Computed values

formula	space group	system	theory	remark	surface energy [J/m²]
Sc4Zn	C2/m	(40-3) slab	DFT-PBEsol	-	1.32
BaSrMn2O6	P63/mmc	(11-20) surface	r2SCAN+U	-	1.24
keutschite (AgCu2AsS4)	-	(001) slab	DFT-r2SCAN	-	0.37
LaCu2In2	C2/m	(100) slab	DFT-PBEsol	-	1.06
BiAl(BO3)2	R-3	(10-17) slab	DFT-r2SCAN	-	0.75
cadmium chromate	Cmcm	(011) slab, NSP calculation	r2SCAN+rVV10	-	0.59
Ta5Mn3	P-4m2	(111) slab	DFT-r2SCAN	-	2.49
HfZr4N	C2/c	(71-1) surface	DFT-r2SCAN	-	2.03
Sc5As2Se4	C2/m	(131) slab	r2SCAN+rVV10	-	0.77
Nb2CuAl3	R-3m	(10-11) surface	DFT-r2SCAN	-	2.13
Zr12Tl3Sn	Pmmm	(212) surface	DFT-r2SCAN	-	1.59
Na4WO5	P-1	(001) slab	DFT-r2SCAN	-	0.66
Ba2CuUO6	I4/m	(100) slab	DFT-r2SCAN	-	0.90
YInO3	R-3	(11-20) surface	DFT-r2SCAN	-	1.32
Hf2ZrN	P6_3/mmc	(10-16) slab	DFT-r2SCAN	-	2.01
Zr3P	P4_2/n	(001) slab	DFT-r2SCAN	-	1.88
Mg2HgZnSe4	I-42m	(102) surface	DFT-r2SCAN	-	0.42
Rb3Mn2Cl7	I4/mmm	(001) surface	r2SCAN+U+rVV10	-	0.17
V6GeSi	Pm-3	(100) slab	DFT-r2SCAN	-	2.36
Y2W2O7	R3m	(10-11) slab	DFT-r2SCAN	-	0.75
Th4OsBi3	P2/c	(10-1) slab	r2SCAN+rVV10	-	0.91
SrGa4Se7	Pc	(001) slab	r2SCAN+rVV10	-	0.49
Ni5Si	Cmmm	(001) slab	DFT-r2SCAN	-	2.47
Y3Ge4	Cmcm	(001) slab	DFT-r2SCAN	perhaps lowered by a distortion	0.92